- CaF2(111), reaction Ca* + 2 F* + PMe3(g) → Ca vacancy + CaF2(PMe3)(g) at a top Ca atom (originally bonded to 7 F), 1.52 nm^2 surface supercell: HSE06-D3(BJ)//r²SCAN+rVV10 (remark: not checked against measurements) ΔE_rxn per atom removed (overall reaction) 5.56 eV
- six-coordinated surface site of GaF3(01-12), reaction Ga* + 3 F* + 2 SiBr4(g) → Ga vacancy + GaFBr2(g) + 2 SiFBr3(g) at a top Ga atom (originally bonded to 6 F), 2.01 nm^2 surface supercell: r²SCAN+rVV10 (remark: this method missed its lab check on which materials etch) ΔE_rxn per atom removed (overall reaction) 2.48 eV